Calculated properties

Compound & Symmetry & Case & Theory & Remark & Result \\
\hline
bare monoclinic HfO2(001) & - & F atom (bonded to 2 Hf of the surface; one of 3 alike) of reacted NF3 (split into N (on O) and 3 × F (on Hf)), coverage 0.95 per nm² & PBEsol ΔSCF on r2SCAN+rVV10 geometries & not checked against measurements; the surface is metastable, as it has a lower form; other products may be lower & F 1s binding energy minus that of F bonded to N in gaseous NF3 -4.19 eV \\
NH-terminated TiN(111) (1 ML of NH on the sites of the next N layer) & - & F atom (in F4S, which has no bond to the surface; bonded to S; one of 2 alike) of reacted SF6 (split into F4S (with no bond to the surface) and 2 × F (on Ti)), coverage = 1.08/nm2 & PBEsol ΔSCF on r2SCAN+rVV10 geometries & not checked against measurements; an idealized termination; other products may be lower; a charge-transfer final state, so the main line may lie higher & F 1s BE shift (after adding the work function of the surface without adsorbates, reference: F attached to S in SF6 vapor) -4.76 eV \\
clean monoclinic ZrO2(-111) slab & - & F atom (bonded to W, and to Zr of the surface; one of 3 alike) of intact adsorbed WF6, coverage = 0.75/nm2 & HSE06 ΔSCF on r2SCAN+rVV10 geometries & not checked against measurements; at best metastable, as a reacted form is lower & F 1s binding energy minus that of F bonded to W in gaseous WF6 -2.51 eV \\
bare (111) surface of cubic bixbyite Y2O3 & - & F atom (in C5HF6O2; bonded to C; one of 5 alike) of reacted hexafluoroacetylacetone (enol) (split into C5HF6O2 (on Y) and H (on O)), coverage = 0.52/nm2 & r2SCAN ΔSCF on r2SCAN+rVV10 geometries & not checked against measurements; other products may be lower & core-level F 1s binding-energy shift (relative to F bonded to C in gaseous Hhfac, a weighted mean over 6 such atoms) -0.33 eV; initial-state part of the F 1s shift (relative to F bonded to C in gaseous Hhfac, a weighted mean over 6 such atoms) 0.52 eV; final-state (screening) part of the F 1s shift (relative to F bonded to C in gaseous Hhfac, a weighted mean over 6 such atoms) -0.85 eV \\
hydroxylated α-quartz SiO2(10-10) with 7.6 vicinal silanol groups per nm² & - & F atom (in F5W; bonded to W; accepting an H bond from O; one of 5 alike) of the adsorbed product of the step O-H* + WF6 → O-WF5* + HF, coverage = 0.76/nm2 & HSE06 ΔSCF on r2SCAN+rVV10 geometries & not checked against measurements; the product may have lower forms & F 1s binding energy minus that of F bonded to W in gaseous WF6 -1.28 eV \\
β-Ga2O3 & - & F-Zn pair (FO–ZnGa), charge 0, on the O site with 3 Ga at 1.84 to 1.94 Å and the Ga site with 4 O at 1.84 to 1.87 Å, atom: F with 2 Ga at 2.06 Å, 1 Zn at 2.09 Å and 1 O at 2.57 Å, part of the defect & HSE06 ΔSCF on r2SCAN geometries & such values missed their lab check, which had only other elements & F 1s XPS chemical shift vs. F on the O site (q = +1) -0.89 eV \\
clean Pt(111) & - & F atom (bonded to Pt of the surface) of the adsorbed product of the step WF6 → WF5* + F*, coverage = 0.94/nm2 & r2SCAN ΔSCF on r2SCAN+rVV10 geometries & not checked against measurements; the program warned about the relaxation's electronic state; the product may have lower forms & F 1s BE shift (after adding the work function of the surface without adsorbates, reference: F attached to W in WF6 vapor) -6.33 eV; F 1s BE shift, initial-state part (adsorbate-free surface WF added, reference: F bonded to W in gas-phase WF6) -2.79 eV; electronic relaxation part of the work-function-corrected fluorine 1s XPS shift vs. F attached to W in WF6 vapour (Φ of the adsorbate-free surface added) -3.54 eV \\
clean a-Al2O3 slab & - & F atom (in CF; bonded to C) of reacted CF2 (split into CF (on Al and O) and F (on Al)), coverage = 0.90/nm2 & HSE06 ΔSCF on r2SCAN+rVV10 geometries & not checked against measurements; one small patch, and a learned potential made the glass; other products may be lower & F 1s binding energy minus that of F bonded to C in gaseous CF2 -2.14 eV \\
bare θ-TaN(0001), ending in Ta & - & F atom (in C5HF6O2; bonded to C; one of 6 alike) of reacted hexafluoroacetylacetone (enol) (split into C5HF6O2 (on Ta) and H (on Ta)), coverage = 1.12/nm2 & PBEsol ΔSCF on r2SCAN+rVV10 geometries & not checked against measurements; the surface is metastable, as it has a lower form; other products may be lower & core-level F 1s binding-energy shift (relative to F bonded to C in gaseous Hhfac, a mean over 6 such atoms, after adding the adsorbate-free surface's work function) -2.17 eV \\
CaF2 & Fm-3m & La on Ca's site next to Na on Ca's site, charge 0, atom: F with 1 La at 2.34 Å, 2 Ca at 2.35 Å and 1 Na at 2.51 Å, 2.3 Å from the defect & HSE06 ΔSCF on r2SCAN geometries & such values missed their lab check, which had only other elements & F 1s core-level shift relative to the perfect crystal 0.19 eV \\
adsorbate-free wurtzite-type ZnO(10-10) & - & F atom (in FN; bonded to N) of reacted NF3 (split into FN (on O) and 2 × F (on Zn)), coverage = 0.75/nm2 & PBEsol ΔSCF on r2SCAN+rVV10 geometries & not checked against measurements; other products may be lower; less sure, as electrons probably drifted into a level that the hole pulls down & F 1s binding energy minus that of F bonded to N in gaseous NF3 -4.15 eV \\
Si0.5Ge0.5(100)-(2×1), with one Cl on each dimer atom & - & F atom (bonded to Si of the surface) of reacted NF3 (split into FN (on Ge and Si), F (on Si) and F (on Ge)), coverage 0.82 per nm² & HSE06 ΔSCF on r2SCAN+rVV10 geometries & not checked against measurements; one random arrangement of the alloy; other products may be lower & F 1s binding energy minus that of F bonded to N in gaseous NF3 -3.37 eV \\
4H-SiC & - & F-Si pair (FC–SiC), 4H polytype, charge +1, on the C site with 4 Si at 1.89 Å, atom: F with 2 Si at 1.79 to 1.80 Å, part of the defect & HSE06 ΔSCF on r2SCAN geometries & such values missed their lab check, which had only other elements & F 1s XPS chemical shift vs. F on the C site (q = +1) 0.06 eV \\
Si(100)-(2×1), with one OH and one H on each dimer, and every OH on the same side of the row & - & F atom (in C4F5; bonded to C; F-C 1.36 Å) of reacted hexafluorobutadiene (split into C4F5 (on Si) and F (on Si)), coverage 0.85 per nm² & PBEsol ΔSCF on r2SCAN+rVV10 geometries & not checked against measurements; the surface is metastable, as it has a lower form; other products may be lower & F 1s CLS relative to the F atom bonded to C in gas-phase C4F6, d(F–C) 1.35 Å -2.01 eV \\
bare W(110) & - & F atom (bonded to C; one of 3 alike) of intact adsorbed hexafluorobutadiene, coverage 0.88 per nm² & RPBE ΔSCF on r2SCAN+rVV10 geometries & not checked against measurements; at best metastable, as a reacted form is lower & ΔEB(F 1s) + Φ(adsorbate-free surface), relative to the average over 3 F bonded to C in gaseous C4F6 -3.65 eV \\
bare anatase-phase TiO2 (101) substrate & - & F atom (in ClF2; bonded to Cl; F-Cl 1.73 Å) of reacted ClF3 (split into ClF2 (on O) and F (on Ti)), coverage = 0.86/nm2 & PBEsol ΔSCF on r2SCAN+rVV10 geometries & not checked against measurements; other products may be lower & EB(F 1s) minus mean EB of the 3 F bonded to Cl in gaseous ClF3 -3.31 eV \\
clean Cu(100) & - & F atom (in F3S, which has no bond to the surface; bonded to S; one of 3 alike) of reacted SF6 (split into F3S (with no bond to the surface) and 3 × F (on Cu)), coverage = 0.99/nm2 & r2SCAN ΔSCF on r2SCAN+rVV10 geometries & not checked against measurements; other products may be lower; a charge-transfer final state, so the main line may lie higher & F 1s BE shift (after adding the work function of the surface without adsorbates, reference: F attached to S in SF6 vapor) -2.81 eV; electronic relaxation part of the work-function-corrected fluorine 1s XPS shift vs. F attached to S in SF6 vapour (Φ of the adsorbate-free surface added) -3.17 eV \\
bare AlN(10-10) surface & - & F atom (bonded to C, and to Al of the surface) of intact adsorbed hexafluorobutadiene, coverage = 1.08/nm2 & PBEsol ΔSCF on r2SCAN+rVV10 geometries & not checked against measurements; at best metastable, as a reacted form is lower & shift in fluorine 1s binding energy from that of fluorine bonded to carbon at a distance of 1.35 Å in C4F6 vapour -0.84 eV \\